1. F on O's site in amorphous In-Ga-Zn oxide (In:Ga:Zn = 1:1:2), at an O site originally bonded to Zn at 1.94 Å, Zn at 2.00 Å, In at 2.12 Å, Ga at 2.14 Å: r2SCAN meta-GGA (remark: a learned potential made the glass; not checked against measurements; one site in one model; includes a lasting rearrangement of the glass) Fermi level, counted upwards from the conduction band minimum, at which the ion takes two electrons and parts into a neutral O vacancy and a distant ion (charge +1) 0.48 eV
2. Cl on O's site in amorphous In-Ga-Zn oxide (In:Ga:Zn = 1:3:2), at an O site originally bonded to Ga at 1.79 Å, Zn at 1.94 Å, Zn at 2.10 Å, In at 2.41 Å: r2SCAN meta-GGA (remark: a learned potential made the glass; not checked against measurements; one site in one model; includes a lasting rearrangement of the glass) Fermi level, counted upwards from the conduction band minimum, at which the ion takes two electrons and parts into a neutral O vacancy and a distant ion (charge +1) -0.10 eV
3. Cl on O's site in amorphous In-Ga-Zn oxide (In:Ga:Zn = 2:3:1), mean over sites: r2SCAN meta-GGA (remark: a learned potential made the glass; not checked against measurements; the sites that gave a value needn't be typical) Fermi level, counted upwards from the conduction band minimum, at which the ion takes two electrons and parts into a neutral O vacancy and a distant ion (charge +1) 0.41 eV
4. amorphous gallium zinc oxide (1:5 Ga:Zn) with one O replaced by Cl, O site, original bond lengths 1.84 Å (Ga) and 1.96, 2.06, 2.15 Å (Zn): HSE06 hybrid DFT (remark: a learned potential made the glass; not checked against measurements; one site in one model) Fermi level, counted upwards from the conduction band minimum, at which the ion takes two electrons and parts into a neutral O vacancy and a distant ion (charge +1) -0.18 eV
5. amorphous indium gallium oxide (1:1 In:Ga) with one O replaced by Cl, O site, original bond lengths 2.02 Å (Ga) and 2.09, 2.17, 2.33 Å (In): r2SCAN meta-GGA (remark: a learned potential made the glass; not checked against measurements; one site in one model) Fermi level, counted upwards from the conduction band minimum, at which the ion takes two electrons and parts into a neutral O vacancy and a distant ion (charge +1) 0.27 eV
6. O-site Cl dopant in amorphous InGaZnO (In/Ga/Zn = 2/1/2), O site, original bond lengths 1.82 Å (Ga) and 2.17, 2.27, 2.31 Å (In): HSE06 hybrid DFT (remark: a learned potential made the glass; not checked against measurements; one site in one model) Fermi level, counted upwards from the conduction band minimum, at which the ion takes two electrons and parts into a neutral O vacancy and a distant ion (charge +1) 0.62 eV
7. O-site F dopant in amorphous InGaZnO (In/Ga/Zn = 1/4/1), at an O site with original bond lengths of 1.81 and 1.87 Å (Ga–O) and 1.94 Å (Zn–O): r2SCAN meta-GGA (remark: a learned potential made the glass; not checked against measurements; one site in one model) Fermi level, counted upwards from the conduction band minimum, at which the ion takes two electrons and parts into a neutral O vacancy and a distant ion (charge +1) 0.49 eV
8. amorphous indium zinc oxide (1:1 In:Zn) with one O replaced by Cl, per-site values, averaged: DD-PBE0 (remark: a learned potential made the glass; not checked against measurements; the sites that gave a value needn't be typical; some of the neutral vacancies are shallow in r2SCAN, and may ionise in a larger cell) Fermi level, counted upwards from the conduction band minimum, at which the ion takes two electrons and parts into a neutral O vacancy and a distant ion (charge +1) 0.46 eV
9. F on O's site in amorphous In-Ga-Zn oxide (In:Ga:Zn = 3:1:2), at an O site originally bonded to In at 2.07 Å, In at 2.13 Å, In at 2.15 Å: HSE06 hybrid DFT (remark: a learned potential made the glass; not checked against measurements; one site in one model; includes a lasting rearrangement of the glass) Fermi level, counted upwards from the conduction band minimum, at which the ion takes two electrons and parts into a neutral O vacancy and a distant ion (charge +1) 0.97 eV
10. F on O's site in amorphous In-Zn oxide (In:Zn = 2:1), at an O site originally bonded to In at 2.04 Å, In at 2.05 Å, In at 2.11 Å: r2SCAN meta-GGA (remark: a learned potential made the glass; not checked against measurements; one site in one model) Fermi level, counted upwards from the conduction band minimum, at which the ion takes two electrons and parts into a neutral O vacancy and a distant ion (charge +1) 0.50 eV
11. Cl on O's site in amorphous In-Ga-Zn oxide (In:Ga:Zn = 1:2:1), at an O site originally bonded to Ga at 1.84 Å, Ga at 1.93 Å, In at 2.10 Å, Zn at 2.30 Å: DD-PBE0 (remark: a learned potential made the glass; not checked against measurements; one site in one model; includes a lasting rearrangement of the glass) Fermi level, counted upwards from the conduction band minimum, at which the ion takes two electrons and parts into a neutral O vacancy and a distant ion (charge +1) 0.00 eV
12. O-site F dopant in amorphous InGaZnO (In/Ga/Zn = 4/2/3), O site, defect-free cell: d(O–Ga) = 1.82 Å, d(O–Zn) = 1.97, 2.02 Å, d(O–In) = 2.26 Å: HSE06 (relaxed in HSE06) (remark: a learned potential made the glass; not checked against measurements; one site in one model) Fermi level, counted upwards from the conduction band minimum, at which the ion takes two electrons and parts into a neutral O vacancy and a distant ion (charge +1) 0.48 eV
13. Cl on O's site in amorphous In-Zn oxide (In:Zn = 1:2), mean over sites: HSE06 hybrid DFT (remark: a learned potential made the glass; not checked against measurements; the sites that gave a value needn't be typical; some of the neutral vacancies are shallow in r2SCAN, and may ionise in a larger cell) Fermi level, counted upwards from the conduction band minimum, at which the ion takes two electrons and parts into a neutral O vacancy and a distant ion (charge +1) 0.54 eV
14. O-site Cl dopant in amorphous InGaZnO (In/Ga/Zn = 1/3/6), O site originally coordinated by Ga (1.82 Å) and two Zn (1.87 and 1.94 Å): HSE06 hybrid DFT (remark: a learned potential made the glass; not checked against measurements; one site in one model) Fermi level, counted upwards from the conduction band minimum, at which the ion takes two electrons and parts into a neutral O vacancy and a distant ion (charge +1) -0.29 eV
15. amorphous indium gallium oxide (3:1 In:Ga) with one O replaced by Cl, site: O, original bond lengths: O–Ga 1.89 and 1.98 Å, O–In 2.15 and 2.45 Å: HSE06 hybrid DFT (remark: a learned potential made the glass; not checked against measurements; one site in one model; includes a lasting rearrangement of the glass) Fermi level, counted upwards from the conduction band minimum, at which the ion takes two electrons and parts into a neutral O vacancy and a distant ion (charge +1) 1.11 eV
16. substitutional Cl at the O site in low-density amorphous InGaZnO₄ (ρ = 5.24 g/cm³), O site originally coordinated by Ga (1.82 Å) and two In (2.15 and 2.19 Å): DD-PBE0 (remark: a learned potential made the glass; not checked against measurements; one site in one model) Fermi level, counted upwards from the conduction band minimum, at which the ion takes two electrons and parts into a neutral O vacancy and a distant ion (charge +1) -0.14 eV
17. amorphous gallium zinc oxide (2:1 Ga:Zn) with one O replaced by Cl, at an O site with original bond lengths of 1.82 and 1.84 Å (Ga–O) and 1.95 Å (Zn–O): HISS (remark: a learned potential made the glass; not checked against measurements; one site in one model) Fermi level, counted upwards from the conduction band minimum, at which the ion takes two electrons and parts into a neutral O vacancy and a distant ion (charge +1) -0.23 eV
18. Cl on O's site in amorphous In-Ga oxide (In:Ga = 1:2), at an O site originally bonded to Ga at 1.83 Å, In at 2.06 Å, In at 2.15 Å: DD-PBE0 (remark: a learned potential made the glass; not checked against measurements; one site in one model) Fermi level, counted upwards from the conduction band minimum, at which the ion takes two electrons and parts into a neutral O vacancy and a distant ion (charge +1) -0.13 eV
19. O-site F dopant in amorphous InGaZnO (In/Ga/Zn = 4/1/1), at the oxygen site with four indium nearest neighbours at 2.12, 2.15, 2.17 and 2.20 Å prior to defect formation: r2SCAN meta-GGA (remark: a learned potential made the glass; not checked against measurements; one site in one model) Fermi level, counted upwards from the conduction band minimum, at which the ion takes two electrons and parts into a neutral O vacancy and a distant ion (charge +1) 1.05 eV
20. O-site Cl dopant in amorphous InGaZnO (In/Ga/Zn = 5/1/6), per-site values, averaged: HISS (remark: a learned potential made the glass; not checked against measurements; some of the neutral vacancies are shallow in r2SCAN, and may ionise in a larger cell) Fermi level, counted upwards from the conduction band minimum, at which the ion takes two electrons and parts into a neutral O vacancy and a distant ion (charge +1) 0.34 eV
21. amorphous gallium zinc oxide (1:1 Ga:Zn) with one O replaced by F, at an O site with original bond lengths of 1.84 and 1.86 Å (Ga–O) and 1.94 Å (Zn–O): DD-PBE0 (remark: a learned potential made the glass; not checked against measurements; one site in one model) Fermi level, counted upwards from the conduction band minimum, at which the ion takes two electrons and parts into a neutral O vacancy and a distant ion (charge +1) -0.42 eV
22. O-site F dopant in amorphous InGaZnO (In/Ga/Zn = 5/1/3), O site, original bond lengths 2.06 Å (Zn) and 2.09, 2.12, 2.46 Å (In): r2SCAN meta-GGA (remark: a learned potential made the glass; not checked against measurements; one site in one model) Fermi level, counted upwards from the conduction band minimum, at which the ion takes two electrons and parts into a neutral O vacancy and a distant ion (charge +1) 1.13 eV
23. Cl on O's site in amorphous In-Zn oxide (In:Zn = 5:1), at an O site originally bonded to Zn at 1.90 Å, In at 2.09 Å, In at 2.22 Å: r2SCAN meta-GGA (remark: a learned potential made the glass; not checked against measurements; one site in one model) Fermi level, counted upwards from the conduction band minimum, at which the ion takes two electrons and parts into a neutral O vacancy and a distant ion (charge +1) 2.05 eV
24. Cl on O's site in amorphous In-Ga-Zn oxide (In:Ga:Zn = 10:1:1), at an O site originally bonded to Ga at 1.84 Å, In at 2.04 Å, In at 2.14 Å: HISS (remark: a learned potential made the glass; not checked against measurements; one site in one model; includes a lasting rearrangement of the glass) Fermi level, counted upwards from the conduction band minimum, at which the ion takes two electrons and parts into a neutral O vacancy and a distant ion (charge +1) -0.07 eV
25. amorphous indium zinc oxide (1:3 In:Zn) with one O replaced by Cl, site: O, original bond lengths: O–Zn 1.92 and 2.15 Å, O–In 2.17 and 2.43 Å: HISS (remark: a learned potential made the glass; not checked against measurements; one site in one model; includes a lasting rearrangement of the glass) Fermi level, counted upwards from the conduction band minimum, at which the ion takes two electrons and parts into a neutral O vacancy and a distant ion (charge +1) 0.54 eV
26. F_O defect in amorphous Ga₂O₃, O site, first coordination shell in the undefected structure: 3 Ga at 1.81, 1.89, 1.90 Å: HSE06 (relaxed in HSE06) (remark: a learned potential made the glass; not checked against measurements; one site in one model) Fermi level, counted upwards from the conduction band minimum, at which the ion takes two electrons and parts into a neutral O vacancy and a distant ion (charge +1) -0.16 eV